When AlV (Cmmm) is calculated with r2SCAN, the maximum atomic magnetic moment μ$_{max}$ is 1.55 μ_B, the μ$_{0M}$ is 0.00 T, the modulus of the electron spin polarization P(E$_{F}$) is 0.00 % and the energetic preference for ferromagnetism over the lowest-lying alternative ordering is -58.3 meV per magnetic atom. We ran r2SCAN on Nb2Mn4Ga3C3 (Cmcm) and found that its maximum atomic magnetic moment μ$_{max}$ is 2.69 μ_B, its μ$_{0M}$ is 0.86 T, its modulus of the electron spin polarization P(E$_{F}$) is 19 % and its energetic preference for ferromagnetism over the lowest-lying alternative ordering is 16 meV per magnetic atom. We ran r2SCAN+rVV10 on CrSiTeO7 (P21) (remark: the magnetic order is undecided) and found that its maximum atomic magnetic moment μ$_{max}$ is 1.57 μ_B, its μ$_{0M}$ is 0.19 T and its energetic preference for ferromagnetism over the lowest-lying alternative ordering is 0.0 meV per magnetic atom. We ran r2SCAN on Cr$_{2}$Si (Pnma) and found that its maximum atomic magnetic moment μ$_{max}$ is 2.81 μ_B, its μ$_{0M}$ is 0.00 T, its modulus of the electron spin polarization P(E$_{F}$) is 0.00 % and its energetic preference for ferromagnetism over the lowest-lying alternative ordering is -172.9 meV per magnetic atom. When VSi$_{3}$C$_{3}$H$_{2}$S$_{2}$ (P3m1) is calculated with r2SCAN (remark: the magnetic order is undecided), the maximum atomic magnetic moment μ$_{max}$ is 0.71 μ_B, the μ$_{0M}$ is 0.06 T, the modulus of the electron spin polarization P(E$_{F}$) is 12 % and the energetic preference for ferromagnetism over the lowest-lying alternative ordering is 0.0 meV per magnetic atom. We ran r2SCAN+U on CoCuF$_{3}$ (P2$_{1}$/m) (remark: the magnetic order is undecided) and found that its maximum atomic magnetic moment μ$_{max}$ is 2.63 μ_B, its μ$_{0M}$ is 0.57 T and its energetic preference for ferromagnetism over the lowest-lying alternative ordering is 0.0 meV per magnetic atom. When InO$_{5}$RuSr (P$\bar{1}$) is calculated with r2SCAN, the maximum atomic magnetic moment μ$_{max}$ is 1.49 μ_B, the μ$_{0M}$ is 0.00 T and the energetic preference for ferromagnetism over the lowest-lying alternative ordering is -43 meV per magnetic atom. When CaRuSiSe5 (Pmmn) is calculated with r2SCAN (remark: the magnetic order is undecided), the maximum atomic magnetic moment μ$_{max}$ is 0.16 μ_B, the μ$_{0M}$ is 0.01 T, the modulus of the electron spin polarization P(E$_{F}$) is 16 % and the energetic preference for ferromagnetism over the lowest-lying alternative ordering is 0.0 meV per magnetic atom. We ran r2SCAN on Ba2HfIrO6 (Fm-3m) and found that its maximum atomic magnetic moment μ$_{max}$ is 0.45 μ_B, its μ$_{0M}$ is 0.09 T, its modulus of the electron spin polarization P(E$_{F}$) is 100 % and its energetic preference for ferromagnetism over the lowest-lying alternative ordering is 28 meV per magnetic atom. When Ag$_{4}$O$_{5}$Ru (P2/c) is calculated with r2SCAN, the maximum atomic magnetic moment μ$_{max}$ is 1.25 μ_B, the μ$_{0M}$ is 0.00 T and the energetic preference for ferromagnetism over the lowest-lying alternative ordering is -43 meV per magnetic atom. When Co$_{2}$F$_{6}$Li (C2) is calculated with r2SCAN+U, the maximum atomic magnetic moment μ$_{max}$ is 3.13 μ_B, the μ$_{0M}$ is 0.12 T and the energetic preference for ferromagnetism over the lowest-lying alternative ordering is -44.9 meV per magnetic atom. When MoO$_{5}$Sb (P2$_{1}$/c) is calculated with r2SCAN+rVV10 (remark: the magnetic order is undecided), the maximum atomic magnetic moment μ$_{max}$ is 0.44 μ_B, the μ$_{0M}$ is 0.13 T, the modulus of the electron spin polarization P(E$_{F}$) is 76 % and the energetic preference for ferromagnetism over the lowest-lying alternative ordering is 0.0 meV per magnetic atom. We ran r2SCAN+U on CsCr2OsO6 (P63/mcm) (remark: the magnetic order is undecided) and found that its maximum atomic magnetic moment μ$_{max}$ is 2.43 μ_B, its μ$_{0M}$ is 0.00 T and its energetic preference for ferromagnetism over the lowest-lying alternative ordering is -48 meV per magnetic atom. We ran r2SCAN on ZrTi2Cr3Ge3 (Amm2) and found that its maximum atomic magnetic moment μ$_{max}$ is 2.54 μ_B, its μ$_{0M}$ is 0.46 T, its modulus of the electron spin polarization P(E$_{F}$) is 5 % and its energetic preference for ferromagnetism over the lowest-lying alternative ordering is 130 meV per magnetic atom. We ran r2SCAN+U on AgCuO$_{4}$RhTi (Pm) (remark: the magnetic order is undecided) and found that its maximum atomic magnetic moment μ$_{max}$ is 0.19 μ_B, its μ$_{0M}$ is 0.01 T, its modulus of the electron spin polarization P(E$_{F}$) is 12 % and its energetic preference for ferromagnetism over the lowest-lying alternative ordering is -2 meV per magnetic atom. When Gd$_{2}$La$_{6}$O$_{11}$ (P6$_{3}$mc) is calculated with r2SCAN, the maximum atomic magnetic moment μ$_{max}$ is 6.93 μ_B, the μ$_{0M}$ is 0.00 T and the energetic preference for ferromagnetism over the lowest-lying alternative ordering is -40.4 meV per magnetic atom. We ran r2SCAN+U on Ni2TiSiO6 (C2/c) and found that its maximum atomic magnetic moment μ$_{max}$ is 1.71 μ_B, its μ$_{0M}$ is 0.00 T and its energetic preference for ferromagnetism over the lowest-lying alternative ordering is -16 meV per magnetic atom. When B2 MnZn (Pm-3m) is calculated with r2SCAN, the maximum atomic magnetic moment μ$_{max}$ is 3.83 μ_B, the μ$_{0M}$ is 0.00 T, the modulus of the electron spin polarization P(E$_{F}$) is 0.00 % and the energetic preference for ferromagnetism over the lowest-lying alternative ordering is -25 meV per magnetic atom. When Mn0.50Zn0.50 (alloy, β1, CsCl type, Pm-3m) is measured, the ordered moment is 3.4 μB (for Mn, canted, total Mn moment, neutron diffraction). We ran r2SCAN on KMnTe2 (I-4m2) and found that its maximum atomic magnetic moment μ$_{max}$ is 4.15 μ_B, its μ$_{0M}$ is 0.35 T, its modulus of the electron spin polarization P(E$_{F}$) is 100 % and its energetic preference for ferromagnetism over the lowest-lying alternative ordering is 33 meV per magnetic atom. We ran r2SCAN+U on Fe$_{3}$MnO$_{10}$P$_{2}$ (P$\bar{1}$) and found that its maximum atomic magnetic moment μ$_{max}$ is 4.22 μ_B, its μ$_{0M}$ is 0.06 T and its energetic preference for ferromagnetism over the lowest-lying alternative ordering is -75.2 meV per magnetic atom. We ran r2SCAN on CoMo (P2$_{1}$/m) (remark: the magnetic order is undecided) and found that its maximum atomic magnetic moment μ$_{max}$ is 1.93 μ_B, its μ$_{0M}$ is 0.78 T, its modulus of the electron spin polarization P(E$_{F}$) is 29 % and its energetic preference for ferromagnetism over the lowest-lying alternative ordering is 0.0 meV per magnetic atom. We ran r2SCAN on GaGdO$_{2}$ (P2$_{1}$) (remark: the magnetic order is undecided) and found that its maximum atomic magnetic moment μ$_{max}$ is 6.87 μ_B, its μ$_{0M}$ is 0.27 T, its modulus of the electron spin polarization P(E$_{F}$) is 1 % and its energetic preference for ferromagnetism over the lowest-lying alternative ordering is -3 meV per magnetic atom. We ran r2SCAN+U+rVV10 on BiCuNi2O6 (Ibca) and found that its maximum atomic magnetic moment μ$_{max}$ is 1.61 μ_B, its μ$_{0M}$ is 0.21 T, its modulus of the electron spin polarization P(E$_{F}$) is 100 % and its energetic preference for ferromagnetism over the lowest-lying alternative ordering is -29 meV per magnetic atom. When Mo$_{2}$O$_{7}$W (P4/mbm) is calculated with r2SCAN+rVV10 (remark: the magnetic order is undecided), the maximum atomic magnetic moment μ$_{max}$ is 0.40 μ_B, the μ$_{0M}$ is 0.05 T, the modulus of the electron spin polarization P(E$_{F}$) is 15 % and the energetic preference for ferromagnetism over the lowest-lying alternative ordering is -18 meV per magnetic atom.